product complex of the vapor-phase ligand redistribution RuOF4 + GeH4 → RuH(O)F3 + GeH3F, singlet state | ωB97X-V | r_Ge–F (bond formed during the reaction) 1.79 angstrom | bond order (Mayer) of the Ge–F bond formed on going from reactants to products 0.73
CH3CHI(ads) → CH2CHI(ads) + H(ads) on the Cu(111) surface | rev-vdW-DF2 (remark: this method missed its lab check; only an estimate, as no saddle converged; further bonds break past the saddle) | E_TS − E_IS, with the adsorbed reactant as initial state 1.38 eV
baddeleyite (zirconia), La_Zr-N_O pair, charge-state-specific ground-state geometry | DFT (r2SCAN) (remark: the supercell may bias an open shell's anisotropy; not checked against measurements) | dE_f/dε_∥ ((001) biaxial strain, tension positive, charge state +1, E_F = E_VBM) -291 meV/% | strain derivative of the defect formation energy under uniaxial tension along [100], charge state +1, Fermi level at the VBM -126 meV/%
4H-silicon carbide, As_Si-F_C pair, 4H phase, charge state +2, on the C site coordinated by 4 Si at 1.89 Å and the Si site coordinated by 4 C at 1.89 to 1.90 Å | DFT (r2SCAN) | mean QTAIM charge q(C) of 2 atoms 3.3 Å from the centre of the defect -2.73 e | mean QTAIM charge q(Si) of 2 atoms 3.5 Å from the centre of the defect 2.75 e | mean QTAIM charge q(C) of 2 atoms 3.6 Å from the centre of the defect -2.73 e | C Bader charge (one atom, 3.7 Å from the defect center) -2.72 e | Si Bader charge (one atom, 4.1 Å from the defect center) 2.73 e
SiH2Cl2* ⟶ SiH2Cl* + Cl* on a 8.7 nm⁻² Cl-precovered, Si-terminated NiSi2(111) surface, surface cell area 1.15 nm² | RPBE//rev-vdW-DF2 (remark: the barrier may be too high, as the path starts above the reactants' lowest state; the surface itself rearranges; the layer rearranges into a higher form than its reference, and a lower one may exist; it binds differently on the clean surface) | transition-state energy relative to that on the clean surface, both referenced to the gas phase 3.65 eV
uncovered monoclinic HfO2 (-111), ligand transfer O* + WOF4 → O-WOF3* + F*, which hands F to a top Hf atom (originally bonded to 6 O), 1.31 nm² surface cell | r2SCAN+rVV10 (remark: the saddle covers only part of the step; the saddle may be that of another motion) | net Bader charge on the reacting Hf atom at the saddle point 2.75 e | net Bader charge on the reacting O atom at the saddle point -1.09 e | net Bader charge on the reacting W atom at the saddle point 3.18 e | net Bader charge on the reacting F atom at the saddle point -0.72 e
tungsten (Pm-3n), I trapped at a vacancy, energetically most favorable W site, I adjacent to 14 W | PBEsol on rescaled r2SCAN geometries (remark: not checked against measurements; the small cell strains the interstitial, raising its energy) | vacancy trapping energy of interstitial iodine neglecting zero-point energy (positive when trapping is favorable) 10.69 eV | zero-point-corrected vacancy binding energy E_bind of interstitial I (ZPE from r2SCAN, positive when binding is favorable) 10.70 eV
IrSi (Pnma), Mn on Ir's site | PBEsol on r2SCAN geometries (remark: not checked against measurements) | dissolution energy of Mn with elemental bulk Mn and Ir as reference states 0.68 eV